DFT results

compound; space group; case; method; remark; result
Na2PtSe2; Cmc21; -; LDA; -; ΔEf -0.8 eV per atom
Ca2Ag; I4/mmm; Li substituting for Ag, 1 in 9; PET-OMat-S (machine-learned potential); -; ΔE_sub 0.7 eV
WNbS2Se2; Cm; neutral interstitial Cu atom (Cu_i), 24-atom cell; vdW-DF3-opt1; -; density of states N(E) averaged over approximately EF ± 0.4 eV 0.382 states/eV per atom
MgCu6O8; Fm-3m; -; HISS; -; density of states N(E) averaged over approximately EF ± 0.4 eV 0.351 states/eV per atom
Bi2In2CuAg; F222; -; PBEsol; -; lowest optical phonon frequency at Γ (imaginary shown as negative) 36.79 cm⁻¹
ordered Sr0.5Ca0.5PbTe2; P2/m; neutral Pb interstitial (Pb_i), 32-atom cell, from the pure elements; r2SCAN+SOC; doubtful: it includes the strain energy of another functional's geometry; E_form 2.3 eV
Pt5Zr3; P4/mmm; Ti-on-Zr substitution (Ti_Zr) (14-fold site), 1 in 12; SevenNet-0 (machine-learned potential); -; ΔE_sub 0.3 eV
BiIn2Sb; P-4m2; -; MACE-MPA-0 (machine-learned potential); -; mixing energy relative to InSb and InBi in the F-43m structure 3.771 meV atom⁻¹
(110) YLa4Mg3 surface; P4/mmm; 10.9 Å film; vdW-DF-cx; -; WF 2.2 eV
Mn3Nb6O11; P-3m1; -; r2SCAN+rVV10; not the ground state; maximum local spin moment 4.349 μ_B
InBPAs; Pmm2; neutral B monovacancy (V_B), 32-atom cell; PBEsol; -; density of states N(E) averaged over approximately EF ± 0.4 eV 0.225 states/eV per atom
(11-20) AlTaN2 surface; P3m1; 7.8 Å film; PBEsol; -; density of states N(E) averaged over approximately EF ± 0.2 eV 0.321 states/eV per atom
Sc3CuCd3Si2; P-62m; -; WC; -; density of states N(E) averaged over approximately EF ± 0.4 eV 0.411 states/eV per atom
MoV2B4; Immm; -; PET-OMat-S (machine-learned potential); -; ΔEf -0.7 eV per atom
BiSbSe3; Pmn2_1; 2D slab, 1 layer; HSE06+D3(BJ); -; calculated band gap 1.4 eV
NpOI; P4/nmm; 2D slab, 1 layer; r2SCAN+D3(BJ); -; net spin moment 1.3 μB/atom
NbPo2H; R3m; sheet, 1 layer; HSE06+D3; -; ionization energy 4.6 eV
ScBaNaSi2O7; P2_1/m; H-on-O substitution (H_O) (site 1 of 5), 1 in 14; SevenNet-0 (machine-learned potential); -; ΔE_sub 5.8 eV
Fr2ScAgCl6; Fm-3m; -; PET-MAD-S 1.6 (machine-learned potential); -; "modulus of rigidity (Hill average) 15.17 GPa; modulus of elasticity (Hill average) 38.44 GPa; elastic stiffness coefficient c11 50.83 GPa; elastic stiffness coefficient c12 15.88 GPa; elastic stiffness coefficient c44 13.80 GPa; Poisson's ratio (Hill) 0.267"
(101) CuRh5Fe4 surface; P4/mmm; 5.8 Å film; HISS; -; "density of states N(E) averaged over approximately EF ± 0.2 eV 0.207 states/eV per atom; electron spin polarization in an energy window around EF 1.49 %; maximum local spin moment 3.702 μ_B"
Th2NBiO; I-4m2; -; PBEsol; -; mean atomic volume 21 Å³/atom
Ba2YbB2O6Cl; P21/m; neutral B vacancy (site 1 of 2), 48-atom cell; r2SCAN; doubtful; density of states N(E) averaged over approximately EF ± 0.4 eV 1.064 states/eV per atom
Zn5MgSe2Te4; P3m1; neutral Se monovacancy (V_Se) (site 2 of 2), 36-atom cell; HSE06; -; "calculated largest eigenvalue gap in the neighborhood of the Fermi level 1.986 eV; calculated ε(lowest unoccupied) − ε(highest occupied) 1.986 eV"
Cu5Pt2Mn; Pbam; -; r2SCAN+rVV10; -; "density of states N(E) averaged over approximately EF ± 0.4 eV 0.298 states/eV per atom; maximum local spin moment 4.071 μ_B"
FeAl2; Fddd; Rh substituting for Fe, 1 in 16; r2SCAN; doubtful; "unit cell dimension a 4.655 angstrom; unit-cell parameter b 7.826 angstrom; c 8.639 angstrom; mean dopant-site bond length (CN = 10) 2.624 angstrom; ΔV_atom/V_atom 4.579 %"
ordered Sc2In0.5Al0.25Ga0.25; Imm2; -; SG4; doubtful: it includes the strain energy of another functional's geometry; ΔEf -0.4 eV per atom
Ba4Mg3ZnGe4; Imm2; -; PBEsol; -; calculated band gap 0.0 eV
CaZnSi2N4; I-4; -; PBEsol; -; "elastic stiffness coefficient c44 126.0 GPa; Poisson's ratio (Hill) 0.300; polycrystalline longitudinal sound velocity 8.046 km s⁻¹; polycrystalline transverse sound velocity 4.303 km s⁻¹; Debye temperature ΘD from the average sound velocity 639.6 K"
Hf3TiPd2; P4mm; (110) surface, 9.1 Å film; HSEsol; doubtful: it includes the strain energy of another functional's geometry; specific surface energy 2.1 J m⁻²
Y6As2SbBi3; P-1; neutral Y monovacancy (V_Y) (next to 2 As, 3 Bi and 1 Sb), 36-atom cell; r2SCAN; -; density of states N(E) averaged over approximately EF ± 0.4 eV 0.260 states/eV per atom
AuIrTi; -; (100) slab, about 13 Å thick (on the ordered crystal's own axes), with Ag for the outermost Au; PBEsol; -; WF 4.7 eV
4H-SiC; P6_3mc; Ni-on-Si substitution (Ni_Si) (site 2 of 2), 1 in 16; SevenNet-0 (machine-learned potential); -; ΔE_sub 3.3 eV